We ran revPBE on a sheet of TiTe2 and found that its workfunction is 4.77 eV.

When a sheet of TiHfPTe2 is calculated with PBE, the workfunction is 4.93 eV.

When a sheet of CdO (+1.2% biaxial strain in its plane) is calculated with PBE+D3(BJ) (remark: doubtful: the cell's symmetry or starting geometry may have kept it from a lower structure), the workfunction is 4.15 eV.

We ran PBEsol on a sheet of TaMoTe4 and found that its workfunction is 4.82 eV.

We ran PBE on a two-dimensional (2D) nanosheet of Cl3Ti and found that its workfunction is 5.17 eV.

We ran PBE on a two-dimensional (2D) nanosheet of ordered HfSe0.25S0.75Te (isotropic in-plane strain of +1%) (remark: doubtful) and found that its workfunction is 4.62 eV.

When a two-dimensional (2D) nanosheet of FeI2 (isotropic in-plane strain of +1%) is calculated with HSE06 (remark: not the ground state; doubtful: this k-mesh is coarse for a metal), the workfunction is 5.27 eV.

We ran PBEsol on a sheet of NbPtS4 (+4.8% biaxial strain in its plane) and found that its workfunction is 5.63 eV.

When a two-dimensional (2D) nanosheet of Se2Ta is calculated with PBEsol, the workfunction is 4.68 eV.

We ran r2SCAN on a two-dimensional (2D) nanosheet of ordered Zr0.75Ti0.25SeTe (remark: doubtful) and found that its workfunction is 4.96 eV.

We ran LDA on a two-dimensional (2D) nanosheet of NiO and found that its workfunction is 5.21 eV.

We ran revPBE on a two-dimensional (2D) nanosheet of CuO and found that its workfunction is 4.63 eV.

We ran r2SCAN on a two-dimensional (2D) nanosheet of In2S4Zn (remark: doubtful) and found that its workfunction is 6.73 eV.

We ran PBE on a two-dimensional (2D) nanosheet of ordered Zr0.5Ti0.5Se2 (isotropic in-plane strain of -1%) and found that its workfunction is 5.28 eV.

We ran PBE on a two-dimensional (2D) nanosheet of BrClCu (remark: doubtful) and found that its workfunction is 6.03 eV.

We ran rSCAN on a two-dimensional (2D) nanosheet of Se4SnTi and found that its workfunction is 6.00 eV.

We ran LDA on a two-dimensional (2D) nanosheet of BiGeSbSe4 (remark: doubtful) and found that its workfunction is 5.75 eV.

When a two-dimensional (2D) nanosheet of NbTe4W is calculated with PBEsol, the workfunction is 4.99 eV.

When a sheet of NbSe2 is calculated with SCAN, the workfunction is 5.66 eV.

We ran PBE on a two-dimensional (2D) nanosheet of HfS2Se2V (uniaxially strained by -1% along a shortest lattice vector) (remark: doubtful) and found that its workfunction is 5.43 eV.

We ran PBE on a sheet of RuPO3 and found that its workfunction is 5.21 eV.

We ran RPBE on a two-dimensional (2D) nanosheet of MoS4Sn (isotropic in-plane strain of +2%) and found that its workfunction is 5.96 eV.

We ran PBEsol on a two-dimensional (2D) nanosheet of HfSSeSn2Te4 and found that its workfunction is 5.24 eV.

When a sheet of WPtS4 is calculated with HSE06 (remark: doubtful: this k-mesh is coarse for a metal), the workfunction is 4.75 eV.

We ran LDA on a two-dimensional (2D) nanosheet of PdTa2Te5 and found that its workfunction is 4.82 eV.

When a two-dimensional (2D) nanosheet of MoReSe4 is calculated with PBE, the workfunction is 4.24 eV.

When a two-dimensional (2D) nanosheet of S2Se4Ta3 is calculated with PBE, the workfunction is 4.82 eV.

When a sheet of TaNbS2Se2 is calculated with PBEsol, the workfunction is 5.02 eV.

We ran optB88-vdW on a two-dimensional (2D) nanosheet of CrSe4Ta (uniaxially strained by +1.6% along a shortest lattice vector) and found that its workfunction is 5.40 eV.

When a sheet of NbMoS4 (+1% biaxial strain in its plane) is calculated with LDA, the workfunction is 6.25 eV.

When a sheet of SnCuO2 (+1.6% uniaxial strain along a shortest lattice vector) is calculated with PBE (remark: doubtful), the workfunction is 5.14 eV.

When a two-dimensional (2D) nanosheet of HfSnTe4 is calculated with HSEsol (remark: doubtful: this k-mesh is coarse for a metal), the workfunction is 5.46 eV.